Simulation summary

[r²SCAN-D4//ωB97X-D3(BJ)] gaseous Os(OH)3⁺, triplet, cation of: trihydroxoosmium (remark: the singlet is spin-contaminated, so the true gap is probably about twice this): electronic energy of the singlet relative to the triplet = 0.31 eV
[RPBE//rev-vdW-DF2] the reaction Ta(NH2)(Cp)* → Ta(Cp)* + NH2* on N-terminated ε-TaN(10-11) (remark: this method puts whole depositions too far uphill): reaction energy (each species adsorbed separately) = -0.57 eV
[r²SCAN (VASP)] Ag in Fm-3m, Sb on Ag's site at the intrinsic stacking fault on (111) (remark: this method missed its lab check): change in the fault energy per 1% of sites (estimated for a dilute random solution) = -3.1 mJ/m²
[ωB97M(2)//PBE0-D3(BJ)] gas-phase reaction Hf(NMe2)3(OEt) → HfH(NMe2)3 + MeCHO (remark: not checked against measurements): reaction enthalpy at 298 K = 228.2 kJ/mol
[r²SCAN+rVV10//rev-vdW-DF2] reaction Al(CH3)* → Al* + CH3* on Al-terminated Al3Ti(110) (remark: the same calculation in rev-vdW-DF2 missed its lab check): activation barrier from the adsorbed reactant = 1.27 eV
[scalar-relativistic ωB97M-V] isolated neutral Zn–Hf atom pair, lowest unrestricted SCF solution located (remark: unlike r2SCAN's): net number of unpaired spins (1.8 Å apart) = 2, net number of unpaired spins (2 Å apart) = 2
[HSE06-D3(BJ)//r²SCAN+rVV10 with a ωB97M-V cluster correction] Cl-terminated Si(001)-(2×1) stepped surface whose SB step edges are rebonded, reaction SiH2(g) + Cl* → SiH2Cl* (insertion in a surface bond) at a surface Si atom that is rebonded to a step, surface cell area 4.73 nm² (remark: not checked against measurements; a higher saddle may lie on the way; other bonds change too; the product isn't quite the equation's): reverse barrier = 0.43 eV
[HSE06] a-Ga-Zn-O (cation ratio Ga:Zn = 1:1), O vacancy holding one H (charge 0; as H on metal; the missing O was bonded to 1 Ga and 3 Zn; nearest metals Zn at 1.7 Å, Zn at 2.0 Å, Ga at 2.2 Å, Zn at 2.7 Å and Ga at 3.3 Å) (remark: not checked against measurements; a learned potential made the glass): energy relative to the mean of the two neighbouring charge states (positive if this form is never stable) = 0.89 eV